[r2SCAN with spin–orbit coupling] Ruddlesden-Popper Zr₂Ba₃S₇ (I4/mmm, tetragonal) (remark: The undoped crystal's own electrons and holes change the coefficient by 10 μV/K or more up to 10¹⁸ per cm³ at 600 K and up to 10¹⁹ at 900 K, and the second set's often at heavier doping and lower temperature too. Those values, of which some even have their sign reversed, hang on the gap, and on giving electrons and holes the same relaxation time. r2SCAN usually makes a gap too narrow. HSE06 gives these bands a gap of 1.24 eV): intrinsic S at 600 K = -530 μV/K, intrinsic S at 900 K = -376 μV/K